r2SCAN shifted to the HSE06 gap gives Zn2Na2Si2O7 in Ama2, #40 a refractive index at 589 nm (along a) of 1.61, a refractive index at 589 nm (along b) of 1.64 and a refractive index at 589 nm (along c) of 1.64.

r2SCAN shifted to the HSE06 gap+SOC gives KTl2BiCl6 in R3 a refractive index at 589 nm (across c) of 2.04 and a refractive index at 589 nm (along c) of 2.00.

r2SCAN shifted to the HSE06 gap gives NpP2ClO8 in C2/m, #12 a refractive index at 589 nm (at 23° from c) of 2.00, a refractive index at 589 nm (at 16° from b) of 2.16 and a refractive index at 589 nm (at 42° from a) of 2.66.

r2SCAN shifted to the HSE06 gap predicts that TaCuF6 in I4/m, #87 has a refractive index at 589 nm (across c) of 1.87 and a refractive index at 589 nm (along c) of 1.72.